B-tantalum(V) oxide (space group C2/c), vanadium substitutional on Ta, growth conditions most conducive to defect formation / r2SCAN with HSE06 band edges (remark: further charges may be stable) / defect formation energy E^f for a mid-gap Fermi level: 1.36 eV
rock-salt calcium sulphide (space group Fm3̄m), Y substitutional on Ca, growth conditions most conducive to defect formation / r2SCAN with HSE06 band edges / defect formation energy E^f for a mid-gap Fermi level: -1.25 eV
anti-Ruddlesden-Popper Ca4Sb2O (space group I4/mmm), Sb on O's site, in the growth that favours it most / r2SCAN+rVV10 with HSE06 band edges (remark: further charges may be stable) / defect formation energy E^f for a mid-gap Fermi level: 4.47 eV
tetragonal Sr₂TeF₂ (space group I4/mmm), interstitial Te, growth conditions most conducive to defect formation / r2SCAN with HSE06 band edges (remark: further charges may be stable) / defect formation energy E^f for a mid-gap Fermi level: 2.27 eV
monoclinic monocalcium gallate, Mg substitutional on Ga, at (0.24, 0.06, 0.37), Wyckoff 4e, for the growth condition that minimizes the defect's E_f / r2SCAN with HSE06 band edges / defect formation energy E^f for a mid-gap Fermi level: 1.51 eV
monoclinic MgZn₂(AsO₄)₂ (space group P2₁/c), N substitutional on O, at (0.21, 0.57, 0.14), Wyckoff 4e, for the growth condition that minimizes the defect's E_f / r2SCAN with HSE06 band edges (remark: further charges may be stable) / defect formation energy E^f for a mid-gap Fermi level: 3.71 eV
rhombohedral BiAlO₃ (space group R3c), vacant O site, growth conditions most conducive to defect formation / r2SCAN with HSE06 band edges / defect formation energy E^f for a mid-gap Fermi level: 1.30 eV
W2O3(PO4)2 (space group Pnma), interstitial Cu, in the growth that favours it most / r2SCAN with HSE06 band edges (remark: further charges may be stable) / defect formation energy E^f for a mid-gap Fermi level: -1.08 eV